Computed values

transition-state theory on rev-vdW-DF2//r2SCAN+rVV10 predicts that the reaction MoCl5 → MoCl4* + Cl* at a full inhibitor layer of butanethiol (bound by BuSH → C4H9S* + ½ H2; 6.1 per nm²), less one molecule per cell, on clean (111) surface of copper (1.48 nm² slab cell, gas phase at 10 Pa) (remark: not checked against measurements; each molecule is taken to wait as the bound ion; from a constrained structure, not a true saddle; includes a rearrangement of the surface; the adsorbed precursor is ionized, so this holds only at about one per cell; the inhibitors move aside, over an unknown barrier; the top may be a constrained point on the way into the layer; with estimated vibrations) has a decadic logarithm of the rate coefficient in s⁻¹ for reaction out of the adsorbed state at 400 °C of 6.2.
DFT-r2SCAN predicts that polar orthorhombic ZrO2 (space group 29) with cation-site La at 6.25% and compensating O vacancies on 1.56% of the O sublattice (biaxially strained (0%) (111) film, one Zr30La2O63 special quasi-random supercell, monodomain state, direction 1 the long axis and direction 3 the polar axis, with P measured from fluorite) (remark: not checked against measurements) has an elastic stiffness coefficient c44 (Voigt notation) of 80 GPa, an elastic stiffness coefficient c55 (Voigt notation) of 70 GPa and an elastic stiffness coefficient c66 (Voigt notation) of 102 GPa.
DFT-HSE06 predicts that an adatom of Al on free-standing monolayer 2H-MoSe2 (remark: depends on the cell's size; not checked against measurements) has a binding energy of the free neutral atom to the sheet (positive if bound) of 1.21 eV.
r2SCAN ΔSCF on r2SCAN+rVV10 geometries predicts that a C atom (bonded to 3 F, and to Si of the surface) of intact adsorbed CF3 on pristine CoSi2(111) terminated by a complete Si–Co–Si triple layer (surface concentration Γ = 0.91 nm⁻²) (remark: not checked against measurements; at best metastable, as a reacted form is lower) has a C 1s binding energy shift relative to C bonded to 4 H in gas-phase CH4, with the work function of the adsorbate-free surface added of 4.19 eV, an initial-state C 1s CLS vs C bonded to 4 H in CH4(g), after adding Φ of the adsorbate-free surface of 7.24 eV and a final-state (FS) term of the C 1s CLS (ref. C bound to 4 H in CH4 gas, adsorbate-free surface WF added) of -3.05 eV.
r2SCAN-D4/SMD//B3LYP-D4 gives aqueous-phase In–O bond scission by HF + H3O⁺ in the In2O3 model cluster In(OH)F(H2O)-OIn(OH)2(H2O) (1 M pre-complexed etchant, +3 explicit H2O, new metal-ligand bond forms first) (remark: this method missed its lab check; the change with temperature is unreliable; the metal has fewer neighbors than in many solids, so may react far more easily than its film; the metal may hold too few waters; ωB97M-V's barriers on metals are below measured ones; forms with a further bridge, which can be much lower, were left out) a log10(k_Eyring/s⁻¹) per bond at 80 °C with 1 mol/L pre-associated etchant of 6.1.
scalar-relativistic r2SCAN predicts that the Fe + Lu system (two neutral atoms in free space) (lowest electronic state found, interaction energy divided by the bare nuclear Coulomb repulsion) (remark: not checked against measurements) has a φ(r = 0.7 Å) of 0.0171, a φ(r = 0.8 Å) of 0.0108, a φ(r = 0.9 Å) of 0.00683, a φ(r = 1 Å) of 0.00438, a φ(r = 1.1 Å) of 0.00281 and a φ(r = 1.2 Å) of 0.00176.
rev-vdW-DF2 predicts that HfCp2Me2 adsorbed on bare Co(0001) (adsorbed as the whole molecule, 1.19 per square nanometre) has a d_min(C_ads-Co_surf) of 2.20 Å.
rev-vdW-DF2 with spin-orbit coupling predicts that a stack of α-In2Se3-type In2S3 (fourfold side down), α-In2Se3-type In2S3 (fourfold side up) and α-In2Se3-type In2S3 (fourfold side down) (bottom to top) in AbBcA BcAaB AbBcA stacking (stacking listed bottom to top, anions in uppercase) (remark: not checked against measurements) has a valence band maximum with respect to the top-side vacuum level, at 0.41 of the Γ→K distance of -7.042 eV, a VBM weight on layer 1 from the bottom of 50 %, a VBM weight on layer 2 from the bottom of 50 %, a VBM weight on layer 3 from the bottom of 0.00 %, an E_CBM(Γ) − E_vac (top side) of -6.311 eV and a CBM weight on layer 1 from the bottom of 17 %.
DFT-PBEsol gives anion-substituted WZ AlN ([As] = 8.33% of anions) (no external stress, supercell composition Al48N44As4) a clamped static relative permittivity perpendicular to the c axis of 9.28 and a static k value along c at fixed strain of 11.72.
r2SCAN on HSE06 geometries gives copper on the silicon site (Cu_{Si}) in sinoite (Si2N2O) (charge -2, spin 1/2, about C1 symmetry, nucleus: Cu with 1 O at 1.85 Å and 3 N at 1.89 to 2.02 Å, part of the defect and with the most spin) an integrated spin magnetization in the atom's Voronoi volume of 0.672 electrons.
HSE06 on r2SCAN geometries gives InP (F-43m) with Cd on 3.7% of the In sites (7.3×10²⁰ cm⁻³) (periodic array of neutral dopants, at the undoped r2SCAN+rVV10 lattice, no spin-orbit coupling) (remark: not checked against measurements) a band velocity at E_F normalised to the undoped value after correction for band folding by the dopant array of 1, a retained spectral weight (unfolded band, Fermi surface) of 93 %, a Cd character of the band at the Fermi surface of 3.1 % and a Fermi-surface band character from the original atom on the dopant site, before substitution of 1.0 %.
DFT-HSE06 gives wurtzite GaN with Sc on 25% of the cation sites, with the dopants filling adjacent basal planes in turn (stress-free, Ga36Sc12N48 cell) (remark: not checked against measurements) an electromechanical coupling coefficient k_t² of 2.0 %.
harmonic transition-state theory on optB88-vdW//rev-vdW-DF2 gives HCOO(ads) → HCO(ads) + O(ads) on the Mo(110) surface (remark: the same calculation in rev-vdW-DF2 missed its lab check on barriers) a log10(k_f/s⁻¹) at 200 °C of 11.4, a log10(k_f/s⁻¹) at 300 °C of 11.7, a log10(k_f/s⁻¹) at 400 °C of 12.0 and a log₁₀(k_−1/s⁻¹), reverse step, per site with θ = 1 for each reacting adsorbate, T = 300 °C of -2.1.
PBEsol on r2SCAN+rVV10 geometries gives anatase TiO2 with 2 Bi for Ti and 1 O vacancy in 8 formula units (lowest arrangement found, stress-free, space group P-1, the ideal anatase cell's axes a ≤ b) (remark: this method missed its lab check; the anatase cell is probably only metastable) an ε_∞ along a of 5.74, a clamped-ion permittivity along the b axis of 6.22 and an optical dielectric constant along the c axis of 5.98.
r2SCAN+rVV10 predicts that a surface Al atom (bonded to 3 O, and to F of the adsorbate; 0.3 Å above the adsorbate-free surface's top heavy atom) beside intact adsorbed SiF4 on bare α-Al2O3(0001) (coverage 0.73 per nm²) (remark: partly dissociated, with a bond stretched by over 18%; a bond of the surface opens) has a smallest bonded Al–O distance of 1.71 Å, a d_max(Al–O) of 1.72 Å and an aluminum–fluorine bond distance to the adsorbate of 1.84 Å.
ωB97M-V//ωB97X-D3(BJ) gives the gas-phase dissociation ZnMe(StBu) → ZnMe + StBu (remark: not checked against measurements) a bond dissociation energy at 0 K of 3.50 eV.